Calculated properties

Q: What does DFT-PBEsol give for AgPdSn (space group R3̄m, #166)?
A: The bulk modulus is 85 GPa.

Task: estimate the DFT-r2SCAN result for AlAs₃GaIn (space group P3m1, #156).
Answer: computed band gap 0.62 eV

Q: What does DFT-PBEsol give for Ga2SSe2 (space group Imm2)?
A: The bulk modulus is 32 GPa.

Q: What does DD-r2SCANH give for ZnSc2SSe3 (space group P1)?
A: The computed band gap is 3.30 eV.

Task: estimate the r2SCAN-L result for Co₂Ge₂Si (space group P3̄m1, #164).
Answer: volume 13.1 Å³/atom

Task: estimate the rMS-RPBEl result for Mg3Y2La (space group P4/mmm) (on the lattice of Mg3Y2Sc).
Answer: density of states within about 0.2 eV of the Fermi level 1.118 states/eV per atom

Q: What does PET-MAD-S 1.6 (machine-learned potential) give for H₂Mg₂Te (space group I4/mmm, #139) (remark: without LO-TO splitting)?
A: The top optical phonon is 1049 cm-1.

Task: estimate the TM result for InAl7N5As3 (space group Pm).
Answer: energy of formation -0.54 eV/atom

Task: estimate the PET-MAD-S 1.6+D3(BJ) (machine-learned potential) result for PdSe2Br6 (space group P-1) (at 4 GPa).
Answer: volume 25.3 Å³/atom

Q: What does DFT-HSE06 give for CaTaO3 (space group Imma)?
A: The computed band gap is 0.00 eV.

Q: What does PET-MAD-S 1.6+D3(BJ) (machine-learned potential) give for Cu₂SSeSiTe₂Zn (space group Cm, #8)?
A: The volume is 22.5 Å³/atom.

Task: estimate the PET-OMAD-S (machine-learned potential) result for rock-salt SnAs (space group Fm-3m) (at 3 GPa).
Answer: volume 22.4 Å³/atom

Task: estimate the HISS result for HfZrTi2Ni4Ge4 (space group Pm).
Answer: volume 15.4 Å³/atom

Q: What does DFT-r2SCAN give for CdO₆SiZn₃ (space group R3m, #160) (remark: without LO-TO splitting)?
A: The top optical phonon is 678 cm-1.

Task: estimate the TASK result for Hf4RhIn (space group P4/mmm) (+1.2% biaxial strain in the (001) plane).
Answer: density of states within about 0.2 eV of the Fermi level 0.509 states/eV per atom

Q: What does MACE-MPA-0 (machine-learned potential) give for SSc₂Se (space group R3̄m, #166)?
A: The shear modulus (Hill average) is 48.56 GPa, the Young's modulus (Hill average) is 121.8 GPa, the elastic constant C11 is 155.8 GPa, the elastic constant C12 is 45.26 GPa, the elastic constant C13 is 54.05 GPa and the elastic constant C33 is 125.0 GPa.

Task: estimate the PET-MAD-S 1.6 (machine-learned potential) result for Zr2RuIn (space group P4/mmm).
Answer: elastic constant C44 25.30 GPa, Poisson's ratio (Hill average) 0.353, longitudinal speed of sound in a polycrystal 4.160 km/s, transverse speed of sound in a polycrystal 1.981 km/s and elastic Debye temperature 243.9 K

Q: What does DFT-PBEsol give for C₆Nb₃Ta₂V (space group P3m1, #156)?
A: The energy of formation is -0.61 eV/atom.

Task: estimate the DFT-r2SCAN result for RhV (space group Cmmm, #65).
Answer: phonon-limited resistivity at 300 K 17.8 μΩ cm

Q: What does PET-OMat-S+D3(BJ) (machine-learned potential) give for InKSe₄Zn₂ (space group I222, #23)?
A: The volume is 27.1 Å³/atom.

Q: What does GLLB-SC give for F₆Tl₂Zr (space group P3̄m1, #164) ((0001) in-plane biaxial strain of +3%)?
A: The computed band gap is 8.10 eV.

Task: estimate the DFT-HSE06 result for AlCd₂In₃O₈ (space group R3̄m, #166).
Answer: transverse speed of sound in a polycrystal 2.955 km/s and elastic Debye temperature 420.2 K

Q: What does WC give for delta-AuSn (remark: without LO-TO splitting)?
A: The top optical phonon is 162 cm-1.

Q: What does r2SCAN+rVV10 give for WMnFeAl (space group F-43m) (+2% biaxial strain in the (001) plane)?
A: The volume is 12.6 Å³/atom.

Q: What does DFT-r2SCAN give for O₂Sr (space group C2/c, #15) ((001) in-plane biaxial strain of -2.25%)?
A: The lowest optical phonon at the zone centre (negative if imaginary) is 107.0 cm⁻¹.

Task: estimate the DFT-PBEsol result for Be₂Mg₂SSe₃ (space group Cm, #8) (remark: doubtful).
Answer: mean electron mass 0.54 m_e

Task: estimate the rVV10 result for HfS₄Zr (space group P2/m, #10) (-3% strain along the [010] axis, no transverse cell relaxation).
Answer: computed band gap 0.68 eV

Task: estimate the HSE03 result for Ti2NbCN2 (space group Imm2).
Answer: computed band gap 0.00 eV

Task: estimate the DFT (LDA) result for Ge₂P₄RuSn₂ (space group P1, #1) (remark: doubtful: it includes the strain energy of another functional's geometry).
Answer: energy of mixing from Ge4RuP4 and Sn4RuP4 in the P1 structure 32.23 meV/atom

Task: estimate the DFT-r2SCAN result for MoP (space group P-6m2).
Answer: lattice constant a 3.235 Å, lattice constant c 3.181 Å, density 7.310 g/cm³, mean distance to the nearest neighbour 2.453 Å, shortest distance from Mo to its first shell of neighbours 2.453 Å and longest distance from Mo to its first shell of neighbours 2.453 Å
Experimentally, it has a = 3.23, c = 3.207 Å (WC type, hexagonal) and a density of 7.34 g/cm³.

Q: What does DFT-r2SCAN give for Ba3Ca3Se5S (space group Cm)?
A: The energy of formation is -2.33 eV/atom.

Q: What does DFT-PBEsol give for B₂Ir₂Sr (space group Fddd, #70)?
A: The phonon-limited resistivity at 300 K is 34.3 μΩ cm.